{"formula": "O8 Sn1 V3", "sg": "Immm", "xc": "HSEsol", "remark": "doubtful: the cell and its end members may not have kept one structure", "energy of mixing from SnO2 and VO2 in the P42/mnm structure [meV/atom]": -15.28}